Simulation summary

When cadmium antimonide (CdSb) (P6₃/mmc) is calculated with PW91 (remark: doubtful: it includes the strain energy of another functional's geometry), the ΔE relative to Pbca is 159.7 meV atom⁻¹. We ran rSCAN on TiO2(B) (C2/m) (remark: doubtful: it includes the strain energy of another functional's geometry) and found that its ΔE relative to Pbca is 0.870 meV atom⁻¹.